According to r²SCAN+rVV10, the band of the antisymmetric N-H stretch of weakly hydrogen-bonded NH2 bonded to Si (2 modes per cell) at the reacting site before the step N-H* + SiMe2(NMe2)2 → N-SiMe(NMe2)2* + CH4 on β-Si3N4(0001) with surface densities of 6.0 nm⁻² for NH2 and 6.0 nm⁻² for NH (slab model with a cell area of 1.5 nm²) (remark: such values missed their lab check in r2SCAN+rVV10; rough for a hydrogen-bonded group) has an anharmonic wavenumber (Morse estimate) of 3442 cm-1.